Calculated properties

crystal	space group	theory	total DOS at the Fermi energy calculated with SOC [per eV per atom]
Ba1 La1 Sn3	Cmcm	r2SCAN	0.46